DFT results

## amorphous InGaZnO4, In atom (with a share of the trapped electrons; neighbours O at 2.14, 2.25, 2.26, 2.29 and 2.46 Å; nearest metal Zn at 2.69 Å; 1.94 Å from the defect) at an O vacancy (charge 0; the missing O was bonded to 1 In and 3 Zn; nearest metals Zn at 1.6 Å, Zn at 1.8 Å, In at 1.9 Å, Zn at 2.5 Å and Ga at 3.3 Å)
LAK ΔSCF on r2SCAN geometries results
remark: not checked against measurements; a learned potential made the glass
In 3d core-level binding energy shift relative to the In average in the defect-free film: -0.40 eV